Calculated properties

HSE06 on r2SCAN geometries predicts that substitutional S on the Te site at the Cd-core 30° Shockley partial in cubic CdTe in F-43m (Burgers vector 1/6⟨112⟩, line along ⟨110⟩, glide plane (111), core structure: glide set, unreconstructed, one defect per 18.5 Å of line) (remark: not checked against measurements) has an equilibrium charge state q at the dislocation core for EF = E_VBM + Eg/2 of 0.00 e and a stable q (bulk site, EF − EV = Eg/2) of 0.00 e.

r2SCAN gives a single interstitial Ag atom in a-SiBCN:H with 8% H (Fermi energy at midgap) (remark: not checked against measurements; the glass is a bond-switching model; no lower charge was tried; the guest binds to a flaw of the glass in some cells) a lowest-energy charge state of -1 e.

HSE06 on r2SCAN geometries predicts that Bi on Si's site at the perfect screw dislocation in Si in Fd-3m (Burgers vector 1/2⟨110⟩, line along ⟨110⟩, core structure: glide set, reconstructed with a double period, one defect per 15.4 Å of line) (remark: not checked against measurements) has an equilibrium charge state q at the dislocation core for EF = E_VBM + Eg/2 of 1 e, a stable q (bulk site, EF − EV = Eg/2) of 1 e, a charge transition level ε(+1/0) at the dislocation core, relative to the bulk VBM of 0.80 eV and a charge transition level ε(0/-1) at the dislocation core, relative to the bulk VBM of 0.92 eV.

PBEsol on r2SCAN geometries gives interstitial Mo in low-density vitreous SiO₂ (Fermi energy at midgap) (remark: not checked against measurements; the glass is a bond-switching model; a higher charge may be more stable) a lowest-energy charge state of 1 e.

HSE06 on r2SCAN geometries gives an extra Co atom in phosphosilicate glass with one P to eight Si (Fermi level at mid-gap) (remark: not checked against measurements; the glass is a bond-switching model) a lowest-energy charge state of 1 e.

HSE06 on r2SCAN geometries predicts that interstitial F at the core of the 30° Shockley partial dislocation with Al core atoms in cubic AlP in F-43m (Burgers vector 1/6⟨112⟩, line along ⟨110⟩, glide plane (111), core structure: glide set, with its core atoms paired along the line, one defect per 15.5 Å of line) (remark: not checked against measurements) has an equilibrium charge state q at the dislocation core for EF = E_VBM + 55% of Eg of -1 e, a stable q (bulk site, EF 55% of the way from VBM to CBM) of -1 e and a charge transition level ε(+1/-1) in the bulk, relative to the VBM of 0.67 eV.

HSE06 on r2SCAN geometries gives a single interstitial Sr atom in a-SiBCN:H with 8% H (Fermi energy at midgap) (remark: not checked against measurements; the glass is a bond-switching model; no lower charge was tried; the guest binds to a flaw of the glass in some cells) a lowest-energy charge state of 0.00 e.

DD-PBE0 on r2SCAN geometries predicts that an W-atom interstitial in amorphous SiCN:H film material with hydrogen concentration of 21 at.% (Fermi energy at midgap) (remark: not checked against measurements; the glass is a bond-switching model; no lower charge was tried; the guest binds to a flaw of the glass in some cells) has a lowest-energy charge state of 0.00 e.

r2SCAN gives an extra In atom in amorphous Ta3N5 (Fermi level at mid-gap) (remark: not checked against measurements; a learned potential made the glass) a lowest-energy charge state of 3 e.

r2SCAN+rVV10 on r2SCAN geometries predicts that an additional Ti atom in carbon-doped oxide (SiCOH) with one methyl per Si atom (Fermi energy at midgap) (remark: not checked against measurements; the glass is a bond-switching model; a higher charge may be more stable; no lower charge was tried) has a lowest-energy charge state of 1 e.

DD-PBE0 on r2SCAN geometries gives interstitial Ir in low-density vitreous SiO₂ (Fermi energy at midgap) (remark: not checked against measurements; the glass is a bond-switching model) a lowest-energy charge state of 0.00 e.

HSE06 on r2SCAN geometries predicts that arsenic on the aluminum sublattice at the Al core of an undissociated 60° perfect dislocation in cubic AlAs in F-43m (Burgers vector 1/2⟨110⟩, line along ⟨110⟩, glide plane (111), core structure: glide set, with a 5/7 ring and a single period, one defect per 16.1 Å of line) (remark: not checked against measurements) has an equilibrium charge state q at the dislocation core for EF = E_VBM + Eg/2 of 0.00 e, a stable q (bulk site, EF − EV = Eg/2) of 1 e, a charge transition level ε(0/-2) at the dislocation core, relative to the bulk VBM of 1.34 eV, a charge transition level ε(+2/+1) in the bulk, relative to the VBM of 0.69 eV and a charge transition level ε(+1/0) in the bulk, relative to the VBM of 1.13 eV.

HSE06 on r2SCAN geometries gives substitutional Cu on the Ga site at the P-core 30° Shockley partial in cubic GaP in F-43m (Burgers vector 1/6⟨112⟩, line along ⟨110⟩, glide plane (111), core structure: glide set, with its core atoms paired along the line, one defect per 15.4 Å of line) (remark: not checked against measurements) an equilibrium charge state q at the dislocation core for EF = E_VBM + Eg/2 of -2 e, a stable q (bulk site, EF − EV = Eg/2) of -2 e, a charge transition level ε(0/-1) in the bulk, relative to the VBM of 0.22 eV and a charge transition level ε(-1/-2) in the bulk, relative to the VBM of 0.80 eV.

PBEsol on r2SCAN geometries gives interstitially incorporated Ni in amorphous GeS₂ (Fermi energy at midgap) (remark: not checked against measurements; a learned potential made the glass; the guest binds to a flaw of the glass in some cells) a lowest-energy charge state of 0.00 e.

DD-PBE0 on r2SCAN geometries gives Pb_i in a-SiN:H ([H] = 20 at.%) (Fermi energy at midgap) (remark: not checked against measurements; the glass is a bond-switching model; no lower charge was tried; the guest binds to a flaw of the glass in some cells) a lowest-energy charge state of 0.00 e.

HSE06 on r2SCAN geometries predicts that V on Si's site at the threading edge (a-type) dislocation in SiC in P63mc (4H polytype, Burgers vector 1/3⟨11-20⟩, line along [0001], glide plane (1-100), lowest core structure found, one defect per 10.1 Å of line) (remark: not checked against measurements) has an equilibrium charge state q at the dislocation core for EF = E_VBM + Eg/2 of -1 e, a stable q (bulk site, EF − EV = Eg/2) of 0.00 e, a charge transition level ε(+1/0) at the dislocation core, relative to the bulk VBM of 1.06 eV, a charge transition level ε(0/-1) at the dislocation core, relative to the bulk VBM of 1.44 eV, a charge transition level ε(+1/0) in the bulk, relative to the VBM of 1.05 eV and a charge transition level ε(0/-1) in the bulk, relative to the VBM of 1.95 eV.